First-principles data

monoclinic Be3 Hg2 Se3 Te2 (Cm); DFT-r2SCAN; energy of formation: -0.45 eV per atom
cubic Ag<sub>3</sub>AsO<sub>4</sub> (trisilver arsenate) (P-43n), Zn substituting for As, 1 of 4 replaced; DFT-PBEsol; density of states within about 0.4 eV of the Fermi level: 0.476 states/eV per atom